Computed values

Formula  Space group  Case  Theory  Remark  Result
Cu<sub>3</sub>AsSe<sub>4</sub>  I-42m  at 1.5 GPa  LDA  -  electronic density of states near the Fermi level (within about 0.2 eV) 0.289 states/eV per atom
VMo4  Fmmm  -3% uniaxial strain along [100]  vdW-DF-cx  -  electronic density of states near the Fermi level (within about 0.2 eV) 0.581 states/eV per atom
AlB<sub>3</sub>N<sub>4</sub>  R3m  -  PBE  without LO-TO splitting  maximum zone-center phonon frequency (no LO-TO splitting) 1203 cm⁻¹
RuNi  R-3m  +3% biaxial strain in the (0001) plane, other dimensions held  optB88-vdW  -  calculated energy band gap 0.00 eV
Mn<sub>2</sub>CoFeB<sub>4</sub>  Pm  -  LDA  -  E<sub>f</sub> -0.49 eV atom⁻¹
AlInCu<sub>2</sub>O<sub>4</sub>  C2/m  -  SevenNet-0+D3(BJ) (machine-learned potential)  -  incompressibility 146 GPa
ScInN2  Pmmn  -  PBE  doubtful  direction-averaged hole mass m<sub>h</sub> (harmonic mean) 0.598 mₑ
MoReS2Te2  P-6m2  -  LDA  -  electronic density of states near the Fermi level (within about 0.2 eV) 0.417 states/eV per atom